{"formula": "α-AlF3(01-12), six-coordinated site", "case": "reaction Al(acac)3* → Al vacancy + Al(acac)3(g) at a top Al atom (originally bonded to 6 F), periodic surface cell, 1.92 nm² in area", "xc": "rev-vdW-DF2//r2SCAN+rVV10", "remark": "not checked against measurements; a state may be metastable; crowded by its periodic images", "E_des(etch product) [eV]": 4.02}
{"formula": "fluorinated rutile SnO2(110), with 9.3 F per nm²", "case": "reaction Sn(Me2amd)* + 3 F* → Sn vacancy + SnF3(Me2amd)(g) (Me2amd = N,N'-dimethylacetamidinate) at a top Sn atom (originally bonded to 5 O and 1 F), 1.29 nm² cell", "xc": "HSE06-D3(BJ)//r2SCAN+rVV10", "remark": "not checked against measurements; sensitive to the slab's thickness", "E_des(etch product) [eV]": 5.31}
{"formula": "surface-fluorinated bixbyite In2O3(111) (F coverage: 3.4 atoms/nm²)", "case": "reaction In(dmae)2* + F* → In vacancy + InF(dmae)2(g) (dmae = 2-dimethylaminoethoxide) at a top In atom (originally bonded to 3 O and 3 F), periodic surface cell, 1.78 nm² in area", "xc": "r2SCAN+rVV10", "remark": "not checked against measurements; a state may be metastable; crowded by its periodic images", "E_des(etch product) [eV]": 6.18}
{"formula": "SnF4(001)", "case": "reaction SnBr4* → Sn vacancy + SnBr4(g) at a top Sn atom (originally bonded to 6 F), periodic surface cell, 1.65 nm² in area", "xc": "ωB97M-V//r2SCAN+rVV10", "remark": "not checked against measurements; a state may be metastable", "E_des(etch product) [eV]": 1.56}